Simulation summary

OH-covered m-HfO2(-111) (terminal hydroxyls: 2.3 nm⁻², bridging hydroxyls: 2.3 nm⁻²), reaction O-[C3H9Si]* + HfCl4 → O-HfCl3* + [C3H9Si]Cl at a full inhibitor layer of (dimethylamino)trimethylsilane (bound by SiMe3(NMe2) + H* → SiC3H9* + C2H7N; 3.1 per nm²), 1.31 nm² cell by r²SCAN+rVV10 -> q_Bader of the reacting O atom at the transition state -1.48 e, q_Bader of the reacting Si atom at the transition state 3.08 e, q_Bader of the reacting Hf atom at the transition state 2.41 e, q_Bader of the reacting Cl atom at the transition state -0.61 e
amorphous SiO2 with 4.1 OH per nm², reaction O-H* + GaMe3 → O-GaMe2* + CH4 (GaMe3 = trimethylgallium) at a full inhibitor layer of (dimethylamino)trimethylsilane (bound by SiMe3(NMe2) + H* → SiC3H9* + C2H7N; 2.8 per nm²), 1.45 nm² cell by r²SCAN+rVV10 (remark: one patch of a glass that a learned potential made; the slab has a lower form) -> q_Bader of the reacting O atom at the transition state -1.51 e, q_Bader of the reacting H atom at the transition state 0.44 e, q_Bader of the reacting Ga atom at the transition state 1.42 e, q_Bader of the reacting C atom at the transition state -0.49 e